clean (110) surface of tungsten, surface W atom (bonded to 10 W, and to C of the adsorbate; level with the adsorbate-free surface's top heavy atom; one of 2 alike) beside reacted HfCp2Me2 (split into C10H10Hf (on W) and 2 × CH3 (on W)), surface concentration Γ = 0.88 nm⁻² | r²SCAN+rVV10 (remark: other products may be lower) | W-W bond length (min) 2.62 Å | upper end of the W–W bond-length range 3.24 Å | bond length between surface W and adsorbate C 2.24 Å